When rhombohedral calcium silver antimonide (CaAg4Sb2) (#166) is calculated with DFT (LDA) (remark: doubtful: it includes the strain energy of another functional's geometry), the E_f is -0.3 eV atom⁻¹.
When cubic TaW2Ru intermetallic (#216) is calculated with PET-OMat-S (machine-learned potential), the E_f is 0.0 eV atom⁻¹.